First-principles data

compound & space group & functional & bulk elastic modulus [GPa] \\
\hline
Y3MgCu4 & R-3m & r²SCAN & 73 \\
PbVO(P2O7) & P212121 & r2SCAN+U & 76 \\